ordered Ge₁.₅Sn₁.₅P₄ (space group P6̄, no. 174)
functional: GGA-PBE
E_form: 0.11 eV/atom

ordered W₀.₈Mo₀.₂C (space group Cm, no. 8)
functional: LAK
density of states within about 0.4 eV of the Fermi energy: 0.149 states/eV per atom

In₂Ga₃AsN₄ (space group P1, no. 1), beryllium atom occupying a gallium lattice site (site 1 of 3), 1 in 9
functional: r²SCAN
cell spin magnetic moment: 1 Bohr magnetons
maximum site-projected spin moment: 0.189 Bohr magnetons

TiMoN₂ (space group P3̄m1, no. 164)
functional: revPBE
remark: doubtful: it includes the strain energy of another functional's geometry
E_form: -0.79 eV/atom